Calculated properties

Calculations on Ti4CoPd (P4/mmm, no. 123) with DFT (LDA) (remark: doubtful: it includes the strain energy of another functional's geometry) yield a formation energy from the elements of -0.37 eV/atom.
Calculations on Au2CuTiTe4 (I-42m, no. 121) with r²SCAN+SOC yield a formation energy from the elements of -0.20 eV/atom.
With PET-OMat-S (machine-learned potential), we obtain for ScIn2Al2N5 (R3m) (R3m order with 10% unlike pairs) a formation energy from the elements of -0.79 eV/atom.
Calculations on CuIr7 (Fm-3m, no. 225) with SevenNet-0 (machine-learned potential) yield a formation energy from the elements of 0.09 eV/atom.